Within r2SCAN, Ge (Fd-3m) (under a constant hydrostatic tension of 2 GPa, in tension along [100], other stresses relaxed, stress and strain counted from the hydrostatic state) is found to have a lowest vibrational frequency of a small supercell strained 25% in tension (rigid translations removed, imaginary shown as negative) of 1.71 THz.
Within harmonic transition-state theory on RPBE//rev-vdW-DF2, the reaction CHCHCCHCHCHC* → CCHCHCHC* + C2H2* on Rh(111) is found to have a log10 of the forward rate constant in s⁻¹ at 200 °C of 3.1, a log10 of the forward rate constant in s⁻¹ at 300 °C of 5.0, a log10 of the forward rate constant in s⁻¹ at 400 °C of 6.4 and a 300 °C reverse rate constant per site at unit coverages, log10(k/s⁻¹) of 2.2.
Within RPBE//rev-vdW-DF2, the formation of MoO(NH3)Cl3* and Cl* from MoO(NH3)Cl4* on the Mo/N-terminated β-Mo2N(001) slab is found to have a forward barrier Ea,fwd, referenced to the adsorbed reactant of 1.13 eV.
Within HSE06 (partly with r2SCAN force constants) + T-matrix and Boltzmann transport, substitutional P on the Ga site in beta-gallium oxide (1 × 10²⁰ defects per cm³ on tetrahedral gallium sites, each of charge +2, excluding scattering by free electrons and holes) (remark: the same calculation in r2SCAN missed its lab check on dopants that give free carriers) is found to have an average phonon-defect scattering rate at 1.5 THz due to the mass difference only of 0.12 ns⁻¹, an average phonon-defect scattering rate at 2 THz due to the mass difference only of 0.43 ns⁻¹, an average phonon-defect scattering rate at 3 THz due to the mass difference only of 1.9 ns⁻¹, an average phonon-defect scattering rate at 4 THz due to the mass difference only of 9.1 ns⁻¹ and an average phonon-defect scattering rate at 6 THz due to the mass difference only of 33 ns⁻¹.
Au in an interstitial position in α-quartz silica (P3221) (μ_tot(q = +2) = 1 μB, μ_tot(q = +1) = 0 μB) was studied in HISS, where its mass-weighted atomic displacement between the relaxed +2 and +1 charge states equals 3.26 amu^½ Å and its max. atomic displacement, +2/+1 equals 0.31 Å.
Within RPBE, vanadium boride (V3B4) (Immm) (remark: not checked against measurements) is found to have a total Fermi surface area, summed over both spins of 32.6 Å⁻², a ⟨vF⟩ of 4.34 ×10⁵ m/s and a DOS at EF of 0.430 states/(eV atom).
Within optB88-vdW//rev-vdW-DF2, NHN* → N2* + H* on Ru(0001) (remark: the same calculation in rev-vdW-DF2 missed its lab check) is found to have a forward barrier Ea,fwd, referenced to the adsorbed reactant of 0.93 eV.
Within LAK on r2SCAN geometries, an O atom (bonded to 1 In and 3 Zn; 3.35 Å from the defect) at interstitial H (charge +1; as a hydroxyl; nearest metals Zn at 2.3 Å, In at 2.3 Å, Zn at 2.4 Å, Ga at 2.7 Å and Zn at 3.0 Å) in amorphous indium gallium zinc oxide with an atomic ratio of In:Ga:Zn = 2:1:3 (remark: such values missed their lab check; a learned potential made the glass) is found to have a ¹⁷O quadrupolar coupling constant C_Q of -1.55 MHz.